Within r²SCAN+rVV10, one Pt atom on free-standing monolayer 1H-MoSe2 with one Se vacancy in the upper face (where it lands from above) is found to have a net Bader charge of Pt of -0.49 e, a local magnetic moment on the Pt atom from Hirshfeld partitioning of 0.00 Bohr magnetons, a net spin moment of 0 Bohr magnetons and a shortest platinum–molybdenum distance of 2.61 Å.

rhodium metal (Fm3̄m, cubic) (under a constant hydrostatic tension of 2 GPa, in tension along [111], other stresses relaxed, stress and strain counted from the hydrostatic state) was studied in DFT-r2SCAN (remark: run without spin, though a magnetic state lies lower at the highest stress), where its interatomic distance for the most elongated Rh–Rh neighbor pair under 0% tensile strain equals 2.694 Å, its interatomic distance for the most elongated Rh–Rh neighbor pair under 1% tensile strain equals 2.710 Å, its interatomic distance for the most elongated Rh–Rh neighbor pair under 2.5% tensile strain equals 2.734 Å, its interatomic distance for the most elongated Rh–Rh neighbor pair under 5% tensile strain equals 2.776 Å and its interatomic distance for the most elongated Rh–Rh neighbor pair under 7.5% tensile strain equals 2.819 Å.

Beryllium on a gallium site at a coherent twin boundary (CTB) on (111) in gallium(III) phosphide (F4̄3m, cubic) (a rotation twin, charge -1) was studied in r²SCAN (VASP), where its beryllium Bader net charge at the nearest site to the fault plane equals 1.6 e, its minimum Be–P separation for the site nearest the fault plane equals 2.217 Å, its off-center displacement of Be at the site closest to the fault plane equals 0.01 Å, its net atomic charge of Be from Bader analysis, far from the fault equals 1.6 e, its minimum Be–P distance far from the fault plane equals 2.215 Å and its Be off-site displacement (far from the fault plane) equals 0.01 Å.

O interstitial migration in IrAl (Pm3̄m, cubic) (under 1 bar each of H2O and H2, as if the solution stayed dilute and no compound formed) was studied in r²SCAN+rVV10 + harmonic transition-state theory on rescaled r²SCAN geometries and vibrations (remark: not checked against measurements; the real crystal is probably full of vacancies, unlike this ideal one), where its log10 P (permeability in atoms/m/s, T = 100 °C) equals -27.4, its log10 P (permeability in atoms/m/s, T = 400 °C) equals -6.1 and its log10 P (permeability in atoms/m/s, T = 800 °C) equals 3.9.

Within r²SCAN on r²SCAN+rVV10 geometries, a substrate-free HfO₂ film 6 cation layers thick, cut parallel to the (010) plane of the antipolar Pbca crystal (indexed on a 10.0 × 5.2 × 5.0 Å cell, at -1.5% biaxial strain, bare) (remark: not checked against measurements) is found to have a surface energy σ (mean of both faces, relative to the equally strained crystal) of 2.02 J m-2, an E_rel (ref. bulk m-phase, P21/c, at zero strain) of 585.3 meV per cation, an excess energy of the equally strained parent bulk over the zero-strain bulk monoclinic polymorph (P21/c) of 71.6 meV per cation and a magnitude of the vacuum-level step across the film of 0.00 eV.

The reaction [C2H3O2]* + AlMe3 → Me* + [C2H3O2]AlMe2* (AlMe3 = trimethylaluminium) at a full inhibitor layer of acetic acid (bound by AcOH + OH* → C2H3O2* + H2O; 5.4 per nm²), less one molecule per cell, on amorphous Al₂O₃ with 7.2×10¹⁴ OH/cm² (1.11 nm² cell, gas at 10 Pa) was studied in transition-state theory on ωB97M-V//r²SCAN+rVV10 (remark: not checked against measurements; one patch of a glass that a learned potential made; the reference layer relaxed to a lower form; the slab has a lower form; with estimated vibrations), where its log10 of the rate constant from the adsorbed state in s⁻¹ at 250 °C equals -5.9.

Within r²SCAN-D4//ωB97X-D3(BJ), the gas-phase dissociative electron attachment e⁻ + Al(SiH3)Cl2 → Al(SiH3)Cl⁻ + Cl (remark: not checked against measurements) is found to have an Eth (thermochemical, 0 K) of 3.23 eV.

Within transition-state theory on optB88-vdW//r²SCAN+rVV10, the reaction [C2H5O]* + MoCl5 → Cl* + [C2H5O]MoCl4* at a full inhibitor layer of ethanol (bound by EtOH → C2H5O* + ½ H2; 6.7 per nm²), less one molecule per cell, on bare W(110) (1.48 nm² cell, gas at 10 Pa) (remark: not checked against measurements; each molecule is taken to wait as the bound ion; from a constrained structure, not a true saddle; the adsorbed precursor is ionized, so this holds only at about one per cell; the reference layer relaxed to a lower form; the separated products may be too high; the top may be a constrained point on the way into the layer; with estimated vibrations) is found to have a lg(r_net / s⁻¹) per site, competing pathways excluded, T = 250 °C of 1.7, a lg(r_net / s⁻¹) per site, competing pathways excluded, T = 400 °C of 3.7 and a lg(r_net / s⁻¹) per site, competing pathways excluded, T = 550 °C of 2.4.

Within harmonic transition-state theory on rev-vdW-DF2, the reaction Ta((CH3)3CN)(N(CH3)2)3* → Ta((CH3)3CN)(N(CH3)2)2* + N(CH3)2* on N-terminated ε-TaN(10-11) (remark: this method missed its lab check on barriers) is found to have a log10(k1/s⁻¹), forward step, T = 200 °C of 13.0, a log10(k1/s⁻¹), forward step, T = 300 °C of 13.0, a log10(k1/s⁻¹), forward step, T = 400 °C of 13.0, a log10(k_rev/s⁻¹) at 300 °C, per site at unit coverages of -6.2 and a log10 of the reaction probability per gas-surface collision at 300 °C of 0.0.

SiH2(NEt2)2 adsorbed on amorphous InGaZnO4 with 6.9 OH per nm² (coverage 0.43 per nm², intact) was studied in r²SCAN+rVV10 (remark: one small patch, and a learned potential made the glass; the surface is metastable, as it has a lower form; at best metastable, as a reacted form is lower in r2SCAN+rVV10; a bond of the surface opens), where its substrate deformation energy E_def,sub equals 2.09 eV, its adsorbate deformation energy equals 2.63 eV, its adsorbate-surface interaction energy E_int at the adsorbed geometry equals -6.44 eV and its nonlocal correlation contribution to the adsorption energy (dispersion) equals -0.70 eV.

Within scalar-relativistic LDA, an isolated pair of neutral K and As atoms (lowest electronic state found, relative to the separate atoms) (remark: not checked against measurements) is found to have an E_int at R = 0.2 Å of 11500.0 eV, an E_int at R = 0.25 Å of 7017.9 eV, an E_int at R = 0.3 Å of 4544.3 eV, an E_int at R = 0.35 Å of 3110.6 eV, an E_int at R = 0.4 Å of 2231.7 eV and an E_int at R = 0.45 Å of 1632.8 eV.

Within RPBE//rev-vdW-DF2, the reaction Cu(hfac)2* → Cu(CF3C(O)CC(CF3)O)(hfac)* + H* on Al-terminated θ-CuAl2(001) precovered with 3.8 CH3 per nm² (1.83 nm² cell, hfac: hexafluoroacetylacetonate) (remark: the surface itself rearranges; the search may have missed a lower arrangement of the layer; it binds differently on the clean surface) is found to have a coverage-induced shift of the transition-state energy from its clean-surface value, both relative to the gas phase of 2.20 eV.

Within DFT-HSE06, F-doped amorphous In-Ga-O (one F_O, In:Ga = 3:1) (mean over 4 sites with 3 In + 1 Ga around the replaced O) (remark: a learned potential made the glass; not checked against measurements; some sites trap no further electrons; some of its traps are shallow in r2SCAN, and may ionise in a larger cell) is found to have a transition level ε(+/-) measured down from the CBM of -1.31 eV.

Within PBEsol on r²SCAN geometries, Ta-site Mo in amorphous Ta₄N (mean over sites) (remark: not checked against measurements; a learned potential made the glass) is found to have a site-substitution energy against elemental bulk Mo and Ta of 0.27 eV.

Within r²SCAN-D4//ωB97X-D3(BJ), the gas-phase dissociative electron attachment e⁻ + SiF4(PMe3) → SiF3(PMe3)⁻ (as loosely held pieces) + F (remark: not checked against measurements) is found to have an Eth (thermochemical, 0 K) of 4.59 eV.

w-AlN:Sc with Sc at 25% of cation sites, filling adjacent (0001) cation layers successively (stress-free, Al36Sc12N48 cell) was studied in DFT (LDA) (remark: the same calculation in r2SCAN+rVV10 missed its lab check), where its optical dielectric constant normal to the c-axis equals 5.31 and its electronic dielectric constant along [0001] equals 5.28.

Within DFT-r2SCAN, an H atom (neighbours Ga at 1.96 Å (which has 4 O); nearest O at 2.62 and 2.63 Å; H at 0.884 Å) at an O vacancy holding two H (charge +1; as H2; the missing O was bonded to 3 Ga; nearest metals Ga at 2.2 Å, Ga at 2.2 Å, Ga at 2.5 Å, In at 3.5 Å and Ga at 3.7 Å) in amorphous In-Ga oxide (In:Ga = 1:5) (remark: not checked against measurements; a learned potential made the glass; it may ionize in a larger cell; this form is never the stable one in HSE06) is found to have an A_iso(¹H) of 159 MHz, a ¹H hyperfine coupling tensor principal component (smallest in magnitude) of 144 MHz, a principal hyperfine parameter Aii of ¹H (second largest in magnitude) of 146 MHz and an A_max(¹H) (hyperfine principal value of largest magnitude) of 186 MHz.

A nitrogen–boron divacancy (V_N–V_B) in boron nitride (F4̄3m, cubic) (charge +1, spin 1/2, about Cs symmetry, nucleus: B with 4 N at 1.52 to 1.59 Å, 1.52 Å from the atom with the most spin) was studied in DFT-HSE06 (remark: in a test radical the isotropic part was over 25% off the all-electron value), where its smallest-magnitude principal value of the ¹¹B hyperfine tensor equals -13.3 MHz, its intermediate-magnitude principal value of A(¹¹B) equals -20.6 MHz, its boron-11 HFC principal value (largest in magnitude) equals -21.4 MHz and its core-polarization contribution to the ¹¹B isotropic hyperfine coupling constant equals 2.13 MHz.

Within HSE06 ΔSCF on r²SCAN geometries, an In atom (neighbours O at 2.07, 2.09, 2.21 and 2.37 Å; H at 1.78 Å; nearest metal Zn at 3.15 Å; 1.78 Å from the defect) at an O vacancy holding two H (charge 0; as two H on metals; the missing O was bonded to 3 In and 1 Zn; nearest metals In at 2.1 Å, In at 2.2 Å, Zn at 2.3 Å, In at 3.1 Å and In at 3.2 Å) in amorphous 10:1:1 indium-gallium-zinc oxide (remark: not checked against measurements; a learned potential made the glass) is found to have an In 3d core-level shift (CLS) from the mean In binding energy in the pristine film of -0.17 eV.

Within r²SCAN-D4//ωB97X-D3(BJ), the gas-phase dissociative electron attachment e⁻ + SnF2Br → SnFBr⁻ + F (remark: not checked against measurements) is found to have an Eth (thermochemical, 0 K) of 1.52 eV.

HCOO-covered Ru(101̄5) (1.35 nm² cell) was studied in optB88-vdW//rev-vdW-DF2, where its integral formation energy per adsorbate at 8.9 nm⁻² coverage, vs. H₂O(g), CH₄(g) and H₂(g) equals 0.79 eV.

the isolated neutral Be–Lu diatomic system (lowest electronic state found, relative to the separate atoms) was studied in scalar-relativistic MP2 (remark: not checked against measurements), where its E_int at R = 1 Å equals 38.40 eV, its E_int at R = 1.1 Å equals 25.04 eV, its E_int at R = 1.2 Å equals 16.92 eV, its E_int at R = 1.8 Å equals 2.325 eV, its E_int at R = 2 Å equals 0.845 eV and its E_int at R = 2.2 Å equals 0.265 eV.

The recoil ejection of Cl from the surface of Si0.5Ge0.5(100)-(2×1), with one Cl on each dimer atom (kick 50° from the outward normal at a random open azimuth to the Cl atom, which has 1 Cl-Ge bond to the surface and is outermost, 1.22 nm² cell at 0 K) was studied in DFT-r2SCAN, where its chlorine–germanium bond length to the surface before the kick equals 2.17 Å and its Bader partial charge on the recoil chlorine atom before it is kicked equals -0.51 e.

Within DFT-HSE06, an oxygen divacancy (V_O–V_O) in hafnon (hafnium orthosilicate) (charge -1, spin 1/2, about C1 symmetry, nucleus: O with 1 Si at 1.62 Å and 2 Hf at 2.23 to 2.27 Å, 2.27 Å from the atom with the most spin) (remark: this charge is never the stable one) is found to have a l = 1 component of the spin population in the atom's PAW sphere of 0.006 electrons.

Within rev-vdW-DF2, Mg single atom + V_S(top) in free-standing 1H-TaS₂ monolayer (where it lands from above, in a periodic sheet of 47 atoms) is found to have an adatom-side work function of 5.41 eV.

a cyclopentadienyl (Cp) adlayer on Ir(211) (1.82 nm² cell) was studied in r²SCAN+rVV10//rev-vdW-DF2 (remark: not checked against measurements; a forced packing, past saturation), where its E_f per adsorbate at 4.4 nm⁻² (average, referenced to CH₄(g) and H₂(g)) equals 5.11 eV and its E_f per adsorbate at 4.9 nm⁻² (average, referenced to CH₄(g) and H₂(g)) equals 5.55 eV.

Within DFT-PBEsol, (Al, Mo) co-doped rutile TiO₂ with 2 Al and 1 Mo on Ti sites in 8 formula units (lowest arrangement found, stress-free, space group Imm2, the ideal rutile cell's axes a ≤ b, single domain at 0 K and fixed strain) (remark: the same calculation in r2SCAN+rVV10 missed its lab check; the cell is polar, so this may be a frozen ferroelectric's response; undoped rutile TiO2 comes out much too soft) is found to have a dielectric constant along c between fields of ±1 MV/cm of 51.2, a c-axis induced polarization at E = 1 MV/cm of 4.45 μC/cm2 and an energy storage density at 1 MV/cm along c of 2.22 J/cm³.

gaseous AuH (name: gold monohydride) was studied in ωB97M-V without VV10//ωB97X-D3(BJ) (remark: not checked against measurements), where its isotropic static electronic polarizability equals 5.33 Å^3.

Within rev-vdW-DF2//r²SCAN+rVV10, RuO4 adsorbed on a full inhibitor layer of pyridine (bound by pyridine → C5H4N* + ½ H2; 4.7 per nm²), less one molecule per cell, on clean (111) facet of Cu (1.48 nm² cell) (remark: not checked against measurements) is found to have an E_ads of the molecule (negative = bound) of -2.67 eV.

Within LAK on r²SCAN geometries, an H atom (neighbours Ga at 1.61 Å (which has 3 O), Ga at 2.00 Å (5 O); nearest O at 2.53 and 2.54 Å) at an O vacancy holding one H (charge 0; as H on metal; the missing O was bonded to 3 Ga; nearest metals Ga at 1.8 Å, In at 2.0 Å, Ga at 2.7 Å, Ga at 3.3 Å and Ga at 3.4 Å) in amorphous In-Ga mixed oxide with a molar In-to-Ga ratio of 1:1 (remark: a learned potential made the glass; this form is never the stable one in HSE06) is found to have a l = 0 component of the spin population in the atom's PAW augmentation sphere of 0.010 electrons.

Within PBE0-D3(BJ)/SMD//B3LYP-D4, the Si(OH)₃-NHSiF₃ + H₃O⁺ acid hydrolysis reaction in water (Si–N cleavage, silicon nitride cluster model) (3 further explicit waters, etchant at 1 mol/L, associative path) (remark: this method missed its lab check; the change with temperature is unreliable; probably too high, as the hydronium must stay beside the bond; ωB97M-V's Si-N barriers are far below those from measured etch rates) is found to have a common logarithm of the transition-state theory (TST) rate per bond per second in 1 molar etchant at 80 °C of -0.8 and a common logarithm of the transition-state theory (TST) rate per bond per second in 1 molar etchant at 160 °C of -0.1.

gaseous WF3Cl⁻ (doublet, anion of: chlorotrifluorotungsten) was studied in ωB97X-D3(BJ), where its W Hirshfeld charge equals 0.18 e, its lowest Hirshfeld partial charge on any F atom equals -0.32 e, its highest q_Hirshfeld among the F atoms equals -0.25 e, its Cl Hirshfeld charge equals -0.37 e, its Hirshfeld spin population ρ_spin(W) equals 0.85 and its minimum Hirshfeld atomic spin population ρs(F) equals 0.00.